Simulation summary

* cubic Hf3N4 (I-43d), carriers: electrons: a model fitted to full electron-phonon transport (PBEsol, on bands fitted to HSE06's, with spin-orbit coupling) peak power factor with electrons 21 μW/(cm K²)